TeO2 + Cl⁺ + 2e⁻ channel in the electron ionization of gas-phase TeO2Cl by PBE0-D3(BJ)//ωB97X-D3(BJ) (remark: not checked against measurements) => thermodynamic threshold energy at 0 K 14.38 eV